zinc(II) oxide (ZnO), Br substituting for O, defect charge +1, conc. 1E20 cm-3, w/o free-carrier scattering, directional avg. / r²SCAN + T-matrix and Boltzmann transport (remark: this method missed its lab check on dopants that give free carriers; the defect's scattering is probably a little low) / 200 K lattice thermal conductivity 44.0 W/m·K / 400 K lattice thermal conductivity 22.9 W/m·K / 600 K lattice thermal conductivity 15.3 W/m·K